* rhombohedral elemental antimony: GGA-PBEsol (remark: doubtful: the k-mesh, or the interpolation on it, may be too coarse) average DOS within approximately ±0.4 eV of the Fermi level 0.179 states/eV per atom
* Ti4C3N in Pm-3m, C_i (q = 0) defect, supercell of 32 atoms: r²SCAN average DOS within approximately ±0.4 eV of the Fermi level 0.248 states/eV per atom
* LaEuV2O8 in I-4m2: GGA-PBEsol average DOS within approximately ±0.4 eV of the Fermi level 0.701 states/eV per atom, spin polarisation in the vicinity of the Fermi level 95.14 %, max. atomic spin moment ms 5.987 μ_B
* WTaSe4 (tungsten tantalum selenide) in P-6m2, V_Se (q = 0) defect (next to 3 W), supercell of 24 atoms: LDA (remark: doubtful) average DOS within approximately ±0.4 eV of the Fermi level 0.446 states/eV per atom
* ZrTaIr2Si2 in Pmn21, neutral Zr-on-Si antisite (next to 4 Ir, 2 Ta and 3 Zr), 24-atom cell: GGA-PBEsol average DOS within approximately ±0.4 eV of the Fermi level 0.531 states/eV per atom
* Ta2NbC3 (tantalum niobium carbide) in P-3m1, V_C (q = 0) defect (next to 6 Ta), supercell of 24 atoms: GGA-PBEsol average DOS within approximately ±0.4 eV of the Fermi level 0.361 states/eV per atom
* Ga3Te4 (gallium telluride) in I41/amd, Sn_Ga defect (6-fold site), 1 out of 12: GGA-PBE average DOS within approximately ±0.4 eV of the Fermi level 0.354 states/eV per atom
* Ni2Al5 intermetallic in P63/mmc, Ag_Ni defect (9-fold site), 1 out of 8: GGA-PBEsol average DOS within approximately ±0.4 eV of the Fermi level 0.337 states/eV per atom
* TiPt2S2Se4 in P3m1: r²SCAN average DOS within approximately ±0.4 eV of the Fermi level 0.231 states/eV per atom
* PbCdSnTe3 (lead cadmium tin telluride) in P3m1, Sn_Te (q = 0) defect (next to 3 Pb and 3 Sn), supercell of 24 atoms: rSCAN average DOS within approximately ±0.4 eV of the Fermi level 0.288 states/eV per atom
* Li2AuP (lithium gold phosphide) in P63/mmc, Cd_Li defect, 1 out of 16: WC average DOS within approximately ±0.4 eV of the Fermi level 0.127 states/eV per atom
* Ti3Mo3Al11Ga intermetallic in Cm, two solute atoms far from each other: SCAN (remark: doubtful: the cells may differ in a second way, such as a distortion that only some of them made, so their differences needn't come from the stated change) average DOS within approximately ±0.4 eV of the Fermi level 0.569 states/eV per atom
* Janus PtSSe in P3m1, Cu_i (q = 0) defect, supercell of 27 atoms: vdW-DF2 average DOS within approximately ±0.4 eV of the Fermi level 0.261 states/eV per atom
* MnFeNi2Pt4 in I4/mmm: LDA average DOS within approximately ±0.4 eV of the Fermi level 0.984 states/eV per atom, spin polarisation in the vicinity of the Fermi level -10.87 %, max. atomic spin moment ms 3.298 μ_B
* Hf4Zr2C3N3 in Cm, B_C defect (site 2 of 3), 8.33% B substitution: r²SCAN average DOS within approximately ±0.4 eV of the Fermi level 0.195 states/eV per atom
* TaMoN (tantalum molybdenum nitride) in P4/nmm: GGA-PBE average DOS within approximately ±0.4 eV of the Fermi level 0.289 states/eV per atom
* TiMoN2 (titanium molybdenum nitride) in P-3m1, C_N defect, 1 out of 18: GGA-PBE average DOS within approximately ±0.4 eV of the Fermi level 0.390 states/eV per atom
* beta-elemental tin in I41/amd: GGA-PBEsol average DOS within approximately ±0.4 eV of the Fermi level 0.477 states/eV per atom
* Nb3MoS3Se2Te3 in Pm: rev-vdW-DF2 average DOS within approximately ±0.4 eV of the Fermi level 0.659 states/eV per atom, mixing energy relative to Mo4S3Se2Te3 and Nb4S3Se2Te3 in the Pm structure 15.07 meV/atom
* Mn3SeTe2 in P-3m1, Mn_Te (q = 0) defect, supercell of 24 atoms: GGA-PBEsol (remark: doubtful) average DOS within approximately ±0.4 eV of the Fermi level 0.660 states/eV per atom, spin polarisation in the vicinity of the Fermi level -21.86 %, net spin magnetization integrated over the cell 45.77 μ_B, max. atomic spin moment ms 4.070 μ_B
* LaY intermetallic in R3m: LDA average DOS within approximately ±0.4 eV of the Fermi level 1.465 states/eV per atom
* Au2In3Sb in R3m, Ag substituting for Au (next to 5 In and 3 Sb), 1 in 8: GGA-PBE average DOS within approximately ±0.4 eV of the Fermi level 0.364 states/eV per atom
* W5Mo2 intermetallic in I4/mmm, Nb_Mo defect, 25% Nb substitution: BLYP average DOS within approximately ±0.4 eV of the Fermi level 0.511 states/eV per atom
* TaNbN (tantalum niobium nitride) in P31m: LAK average DOS within approximately ±0.4 eV of the Fermi level 0.350 states/eV per atom